* dissociative attachment process e + OsS2 → S⁻ + OsS in the gas phase: PBE0-D3(BJ)//ωB97X-D3(BJ) (remark: not checked against measurements) thermochemical threshold at 0 K 2.85 eV
* a-SiO2 with 4.1 surface OH sites per nm², band of the Si-O stretch of OH bonded to Si (mixed with the motion of the slab's own bonds; the lower in wavenumber of 2 such; one mode per cell) at the reacting site before the step O-H* + SiHCl3 → O-SiHCl2* + HCl, 1.5 nm² cell: rev-vdW-DF2 (remark: one small patch, and a learned potential made the glass) average length of the stretching bonds 1.649 Å